Calculations on the reaction Si-O + H2 → Si-H + H-O of one molecule with one Si-O bond in a-SiOₓ (x = 1.5, Si$_{44}$O$_{66}$ model) (at one 1.66 Å bond picked for a low transition state, with the attacked Si bonded to 3 O and 1 Si, and the leaving O to 2 Si at an angle of 121° to the bond) with rev-vdW-DF2 on r²SCAN+rVV10 geometries (remark: not checked against measurements; the glass is a bond-switching model) yield an E(pre-reaction complex) − E(empty glass) − E(free molecule) of -0.04 eV.